First-principles data

otherwise unpassivated Si(001)-(2×1), reaction SiHCl* → SiCl* + H* (decomposition of an adsorbed fragment; the group's H moves to a surface Si atom that is bonded to its site) bridging neighbouring atoms of two dimers in one row (Si and Si), cell cross-section 2.36 nm² parallel to the surface | rev-vdW-DF2//r²SCAN+rVV10 (remark: r2SCAN+rVV10 missed its lab check on barriers; a spin crossing wasn't calculated; a state with two lone dangling bonds may have a lower, spin-polarized form; its electronic state is in doubt) | activation energy of the reverse reaction 0.66 eV